Formula	Space group	Case	Theory	Remark	Result
Cu3Au-type InPt3	-	Fe replacing In, 1 in 8	vdW-DF2	-	substitution energy 0.6 eV
AgCu5Sb2Sn2	Pm, #6	-	optB88-vdW	doubtful: it includes the strain energy of another functional's geometry	formation energy referenced to the P21/m phases of Ag3SnSb and Cu3SnSb 9.619 meV atom⁻¹
AuBa2N (11-20) surface	R3m, #160	4.0 Å film	PBEsol+D3(BJ)	-	conduction band minimum below the vacuum level 1.1 eV
Mn2PtNi9	Cmmm	neutral Pt-on-Ni antisite (site 4 of 4), 24-atom cell	r2SCAN	-	density of electronic states g(E) within roughly 0.4 eV on either side of the Fermi level 0.801 states/eV per atom; DOS spin polarization near E_F -51.66 %; M_tot per cell 28.27 Bohr magnetons; maximum local spin moment 3.690 Bohr magnetons
Cs2TiF4Cl2	C2/m	S substituting for Cl, 1 in 8	PBEsol	doubtful: the cells may differ in a second way, such as a distortion that only some of them made, so their differences needn't come from the stated change	lattice parameter a 11.18 Å; lattice parameter b 6.814 Å; c lattice constant 7.372 Å; per-atom volume change ΔV/V_0 7.080 %
Li2Ba2SbBi	P-6m2	(11-20) surface, 9.8 Å film	r2SCAN	-	conduction band minimum below the vacuum level 2.2 eV
AsAuO4	C2/c, #15	-	HSE06	-	cell volume per atom 16 A^3/atom
BFeTa (10-10) surface	P-62m, #189	10.2 Å film	r2SCAN	doubtful: it includes the strain energy of another functional's geometry	E_surf 3.6 J/m^2
Ga2Pt2ScSr (10-10) surface	P-3m1, #164	11.4 Å film	HSE06	doubtful: it includes the strain energy of another functional's geometry	E_surf 1.4 J/m^2
Sn2Sb2Se5	P-3m1	neutral Sb vacancy, 36-atom cell, from the pure elements	HSE06	doubtful: it includes the strain energy of another functional's geometry	formation enthalpy 1.2 eV
BaPbF6 (barium hexafluoroplumbate(IV))	R-3, #148	(11-20) surface, 7.4 Å film	PBEsol+D3(BJ)	-	valence band maximum below the vacuum level 9.1 eV
cubic Laves phase ytterbium dialuminide	-	Si replacing Al, 1 in 16	HSE06	doubtful	density of electronic states g(E) within roughly 0.4 eV on either side of the Fermi level 0.424 states/eV per atom
AlCu2InO4	C2/m, #12	neutral Cu monovacancy (site 1 of 3), 32-atom cell, from the pure elements	r2SCAN+rVV10	doubtful: it includes the strain energy of another functional's geometry	formation enthalpy 1.3 eV
L12 Mn3Ge	Pm-3m	Re substituting for Mn, 1 in 24	PBEsol	-	density of electronic states g(E) within roughly 0.4 eV on either side of the Fermi level 1.101 states/eV per atom; DOS spin polarization near E_F 44.00 %; M_tot per cell 40.15 Bohr magnetons; maximum local spin moment 1.891 Bohr magnetons
O4Sn2Ti	P4_2/mbc, #135	Li replacing Sn, 1 in 8	MACE-MPA-0 (machine-learned potential)	-	substitution energy -1.4 eV
HfMoO16Zr6	I222, #23	-	r2SCAN	-	cell volume per atom 14 A^3/atom